Calculated properties

- the gas-phase ion-pair formation e⁻ + hmds → (CH3)2SiNSi(CH3)3⁺ + CH3⁻ + e⁻, parent molecule: bis(trimethylsilyl)aminyl radical: ωB97M-V//ωB97X-D3(BJ) (remark: not checked against measurements) reaction threshold energy from thermochemistry at 0 K 9.31 eV
- amorphous HfO2 film on amorphous InGaZn4O7, O atom (bonded to 1 H at 0.97 Å, 1 Zn at 1.99 Å and 2 Hf at 2.23 to 2.75 Å; bonded to the added H; 0.1 Å into the amorphous InGaZn4O7 from the interface) at an O vacancy with added 2 H (charge +2; 0.1 Å into the amorphous InGaZn4O7 from the interface) in a stack: PBEsol ΔSCF on HSE06 geometries (remark: atoms' shifts narrowly missed their lab check; one small model of the interface; includes a wider rearrangement of the stack) ΔBE(O 1s) vs. the interior mean of defect-free amorphous InGaZn4O7 1.33 eV, oxygen 1s chemical shift excluding final-state screening, referred to the average photoemission line inside the amorphous InGaZn4O7 film without the defect 0.54 eV, final-state term in ΔEB(O 1s), taking the interior mean of the defect-free amorphous InGaZn4O7 as zero 0.79 eV
- cubic RuSi (Pm-3m), Cu replacing Ru: LAK + defect scattering theory (remark: not checked against measurements) residual resistivity per atomic percent in the dilute limit 2.27 μΩ cm per at.%
- amorphous Al2O3 with 7.2 F per nm², reaction aniline → NHPh* + H* (by N-H scission), 1.11 nm² cell, gas at 10 Pa: transition-state theory on optB88-vdW//r2SCAN+rVV10 (remark: r2SCAN+rVV10 missed its lab check on sticking probabilities; includes a rearrangement of the surface; one patch of a glass that a learned potential made; the product can fall back, so it assumes a further step that takes 1 s; the slab has a lower form; with estimated vibrations) log10(r_net / s⁻¹) per site at 150 °C, competing reactions neglected -17.6, log10(r_net / s⁻¹) per site at 250 °C, competing reactions neglected -14.2, log10(r_net / s⁻¹) per site at 350 °C, competing reactions neglected -12.0, log10(r_net / s⁻¹) per site at 450 °C, competing reactions neglected -10.8
- silicon (100)-(2×1) surface with one OH group and one hydrogen atom per dimer and the groups lined up on one side of the row, band of the Hf-O stretch of O bonded to Hf and Si (mixed with the motion of the slab's own bonds; one mode per cell) at the reacting site after the step O-H* + Hf(NEtMe)4 → O-Hf(NEtMe)3* + HNEtMe, 1.2 nm² cell: PBEsol (remark: the product may have lower forms) mean bond length ⟨r⟩ of the stretching bonds 1.959 Å
- MoF4 adsorbate on Mo(321): detailed balance with unit sticking on rev-vdW-DF2 (remark: this method missed its lab check on binding energies; some starts fell apart, so it may be short-lived) log10 of the thermal desorption rate constant k_des in s⁻¹ at 200 °C -36.0, log10 of the thermal desorption rate constant k_des in s⁻¹ at 300 °C -26.4, log10 of the thermal desorption rate constant k_des in s⁻¹ at 400 °C -19.7
- dissociative electron ionisation of an isolated GeH(OH) molecule into GeH⁺, neutral OH and 2 outgoing electrons: r2SCAN-D4//ωB97X-D3(BJ) (remark: not checked against measurements) reaction threshold energy from thermochemistry at 0 K 12.21 eV
- F–Sr pair (neutral atoms, isolated), lowest electronic state found, positive if the Sr end is positive: scalar-relativistic r2SCAN electric dipole moment at an internuclear distance of 1 Å -3.01 D, electric dipole moment at an internuclear distance of 1.1 Å -2.98 D, electric dipole moment at an internuclear distance of 1.2 Å -2.50 D, electric dipole moment at an internuclear distance of 1.3 Å -1.78 D, electric dipole moment at an internuclear distance of 1.4 Å -1.01 D, electric dipole moment at an internuclear distance of 1.5 Å -0.28 D
- β-Si3N4(0001) with 6.0 Cl and 6.0 NH per nm², surface N atom (bonded to H and 2 Si; 1.9 Å below the surface's top heavy atom; one of 9 alike): PBEsol ΔSCF on r2SCAN+rVV10 geometries (remark: its lab check passed, but had no case like this) EB(N 1s) (E_vac = 0, calibrated to one experimental line) 403.15 eV, N 1s BE shift from the substrate signal 0.42 eV
- reaction of HF with the Si native oxide cluster model Si(OSiH3)3-H in water, breaking the Si–H bond, 3 further explicit waters, etchant at 1 mol/L, associative path: PBE0-D3(BJ)/SMD//B3LYP-D4 (remark: this method missed its lab check) Gibbs free energy barrier at 25 °C (largest rise from the reactants or any preceding minimum) 79.4 kJ/mol, log10 of the reaction rate per bond in 1/s from the Eyring equation at 25 °C with 1 M etchant -1.1
- C in the Σ = 5 (310) symmetric tilt boundary of fcc Rh, tilt axis [001], interstitial, 4.38 solute atoms per nm²: LAK + Landauer transport (remark: the same calculation in r2SCAN missed its lab check on pure metals' clean boundaries; the solute changed the boundary's structure; may not be converged) added area-specific resistance vs. the undoped boundary 0.102 fΩ m², RA 0.604 fΩ m², average electron reflection coefficient 59.0 %, ballistic Landauer conductance per unit area 0.9768 ×10¹⁵ S/m²
- vacancy of oxygen at the 180-degree domain wall on (010) in polar orthorhombic (Pca21) HfO2, with the tetragonal pattern reversed and the polar layers in register, which is locally Pbca, at +1% biaxial strain across the polar axis, charge 0, defect at (0.25, 0.75, 0.25) of the non-polar parent's cell, 3-fold O site, one defect per 53 Å² of wall, wall moving with oxygen crossing the cation plane: HSE06 on r2SCAN+rVV10 geometries (remark: not checked against measurements) activation energy for the domain wall to step through the defect (easier direction) 0.894 eV, energy barrier for the domain wall to step through the defect in the harder direction 0.934 eV, overall barrier to wall passage through the defect, lower-barrier direction 1.003 eV, overall migration barrier of the domain wall past the defect in the harder direction 1.012 eV, pristine-wall migration barrier for the same area of wall 0.973 eV
- gaseous Sb(NMe2)⁺, doublet, cation of: (dimethylamido)antimony: ωB97X-D3(BJ) E_ZPE 2.252 eV
- beta-Ga2O3 (C2/m), Ga vacancy, charge 0, spin 1/2, on the Ga site with 4 O at a mean 1.84 Å, about C1 symmetry, nucleus: Ga with 6 O at 1.92 to 2.20 Å, 2.2 Å from the atom with the most spin: r2SCAN on HSE06 geometries (remark: this charge is never the stable one; the sign means little, as η is near 1) ⁶⁹Ga quadrupolar coupling constant CQ -18.9 MHz
- TiSi2 (Cmcm), F trapped at a vacancy of Ti, F next to 1 Si, host Si displaced off the lattice sites, including the vacancy's formation, F taken from HF with release of H2, removed Ti referred to the pure element: r2SCAN+rVV10 on rescaled r2SCAN geometries (remark: not checked against measurements) energy of solution ΔE_sol (ZPE not included) 4.30 eV, E_sol incl. r2SCAN ZPE 4.25 eV
- initially clean W(110) after adsorption of 4.7 Cl atoms per nm², reaction 1/2 Cl2(g) → Cl(surface), 0.85 nm² cell: RPBE//r2SCAN+rVV10 (remark: r2SCAN+rVV10 missed its lab check) avg. reaction energy, zero to current coverage -2.32 eV, average ΔE of reaction over the coverage range from 3.5 per nm² to the present coverage -2.25 eV